Computed values

crystal, case, theory, remark, result
adsorbate-free Al(111), "surface Al atom (bonded to 9 Al, and to P of the adsorbate; 0.2 Å above the adsorbate-free surface's top heavy atom) beside intact adsorbed PH3, adsorbate coverage of 0.91 per nm²", r2SCAN+rVV10, -, smallest bonded Al–Al distance 2.83 angstrom; longest Al–Al bond length 2.93 angstrom; distance from surface Al to the bonded P atom of the adsorbate 2.52 angstrom
loss of H⁺ from the neutral complex [TaF3(OH)2(H2O)] to give [TaOF3(OH)(H2O)]⁻ in water, -, PBE0-D3(BJ)/SMD//B3LYP-D4 with no outer waters and a literature proton hydration energy, the same calculation in ωB97M-V/SMD missed its lab check; the method's mean absolute error on like measurements is 4.1 log units, −log Ka at 25 °C 0.4
"β-Si3N4(0001) surface with OH and NH densities of 6.0 and 6.0 nm⁻², respectively", "reaction N-H* + RuCp2 → N-Ru(C5H5)* + CpH (RuCp2 = bis(cyclopentadienyl)ruthenium), cell footprint 1.50 nm², gas pressure set to 10 Pa", transition-state theory on HSE06-D3(BJ)//r2SCAN+rVV10, r2SCAN+rVV10 missed its lab check on sticking probabilities; a higher saddle may lie on the way; a lower path may exist; a structure isn't fully relaxed; the slab has a lower form; with estimated vibrations, base-10 logarithm of the unimolecular rate constant from the adsorbed state in s⁻¹ at 250 °C -14.4
monoclinic HfO2(-111) hydroxylated to 2.3 bridged and 2.3 terminal OH groups/nm², "surface Hf atom (bonded to 6 O, and to N of the adsorbate; 1.6 Å below the adsorbate-free surface's top heavy atom) beside intact adsorbed imidazole, adsorbate coverage of 0.76 per nm²", r2SCAN ΔSCF on r2SCAN+rVV10 geometries, "its lab check passed, but had no case like this; its calibration, in a metal, may not carry over; less sure for a transition metal in a compound", Hf 4f7/2 core-electron binding energy (CEBE) from the adsorbate-free substrate's vacuum level on a scale anchored to one measured line 21.50 eV